BaCaO₈Sc₄ (No. 216) / SCAN / theoretical band gap Eg 3.88 eV
O₆UV₂ (No. 12) / OFR2 / largest local magnetic moment (spin contribution) 1.357 Bohr magnetons
As₃Ga₇P₄ (No. 160) / GFN1-xTB (tight binding) / arithmetic mean of the Voigt and Reuss shear moduli 34.93 GPa / E_Hill 88.54 GPa / elastic tensor component C11 115.9 GPa / elastic tensor component C12 40.62 GPa / elastic tensor component C13 33.58 GPa / elastic tensor component C33 123.5 GPa
SSe (No. 1), under 3 GPa pressure / HSEsol / theoretical Eg^dir 2.403 eV
Al₂N₃Sc (No. 38) / HSE / theoretical band gap Eg 3.33 eV
In6AlSb7 (R3m), +2% uniaxial strain along [0001], other dimensions held / PET-OMAD-S (machine-learned potential) / elastic strain energy 3.430 meV atom⁻¹ / applied uniaxial stress (σ > 0 for tension) 1.586 GPa
AgSbH6 (P4/mmm), P4/mmm order with 67% unlike pairs / RPA@r2SCAN / total energy with respect to the Fm-3m-ordered phase 36.62 meV atom⁻¹
CdNb2O6 (C2/m), -3.6% biaxial strain in the (001) plane / HSE / energy at which optical absorption first reaches 10 per micrometre 5.569 eV / 589 nm reflectivity 12.85 % / RI at 589 nm 2.117 / extinction coefficient k at 589 nm 0.000 / RI at 193 nm 2.961 / extinction coefficient k at 193 nm 1.059